Computed values

[HSE06 on r2SCAN+rVV10 geometries] vacuum-separated ZrO2 (011) slab containing 8 cation planes and constructed from the non-centrosymmetric orthorhombic structure (space group Pca2_1), polar axis along c, 3 O replaced by NH on each surface per 38 Å² cell (remark: not checked against measurements; includes the effect of the field from its faces' net charge; the bare film is only metastable): substitution energy relative to the clean slab, per O replaced by NH, with NH3 as reactant and H2O as by-product (negative if exothermic) = 0.940 eV